Calculated properties

According to HSE12s, FeB-type HfSi (space group Pnma) (+2.25% shear strain between [010] and [100]) has a theoretical band gap of 0.0 eV.
At the mTASK level, cesium tantalum niobium oxide (Cs3Ta2NbO9) (space group No. 65) shows a theoretical band gap of 2.6 eV.
According to hybrid DFT (HSE06), HfZr2Ti3Nb3Ga3 (space group Cmm2) has a theoretical band gap of 0.0 eV.
According to DFT-PBEsol, Li7O2Cl3 (space group No. 139) (external pressure of 6 GPa) has a theoretical band gap of 5.2 eV.
At the DFT (LDA) level, InBNP (space group Pmc21) shows a theoretical band gap of 0.0 eV.
At the mBEEF level, Ga2TeS (space group R3m) (at 4 GPa) shows a theoretical band gap of 0.9 eV.
At the DFT (r2SCAN) level, PdFeOTe (space group No. 129) (remark: doubtful: it relaxed to a cell whose proportions differ from the given one's by over 8%) shows a theoretical band gap of 0.0 eV.
According to hybrid DFT (HSE06), CaGe2Br6 (space group R-3m) has a theoretical band gap of 2.9 eV.